Calculated properties

We ran r²SCAN on hexagonal SiC (silicon carbide) in P6$_{3}$mc (polytype 4H, tensile axis [10$\bar{1}$0], other σ$_{ij}$ = 0) and found that its distance between the Si-C neighbours that the load stretches most (at 12.5% tensile strain) is 2.082 Å, its distance between the Si-C neighbours that the load stretches most (at 15% tensile strain) is 2.143 Å, its distance between the Si-C neighbours that the load stretches most (at 17.5% tensile strain) is 2.224 Å, its distance between the Si-C neighbours that the load stretches most (at 18.8% tensile strain) is 2.270 Å and its distance between the Si-C neighbours that the load stretches most (at 20% tensile strain) is 2.328 Å.